DFT results

PBEsol (partly with r2SCAN force constants) + T-matrix and Boltzmann transport run on β-trisilicon tetranitride, substitutional arsenic impurity at the nitrogen site (As_N), N(6h) site, q = +2, off-site As resembling a vacancy-interstitial pair, without phonon-electron scattering, defect concentration 1×10²⁰ cm⁻³, directionally averaged (remark: the same calculation in r2SCAN missed its lab check on dopants that give free carriers; the defect's scattering is probably a little low; this method makes the pure crystal's conductivity far too high) finished: added thermal resistivity at 300 K = 15 m K/kW